Simulation summary

We ran RPBE on F substituting for N (FN) in rock-salt ZrN (remark: not checked against measurements) and found that its one third of the trace of the isotropic elastic dipole tensor, Tr(P)/3 (positive if the defect expands the lattice) is 7.5 eV.